DFT results

InGaZnO$_4$ with an amorphous structure, In atom (bonded to 6 O; 3.74 Å from the defect) at interstitial H (charge -1; as H on metal; nearest metals Ga at 1.7 Å, Zn at 1.8 Å, Ga at 2.9 Å, Zn at 2.9 Å and Ga at 3.2 Å) by r²SCAN (remark: such values missed their lab check, which had only other elements; a learned potential made the glass; usually not the lowest form at this charge) → ¹¹⁵In nuclear quadrupole coupling constant (C_Q) 204 MHz, asymmetry parameter η of the electric field gradient tensor 0.03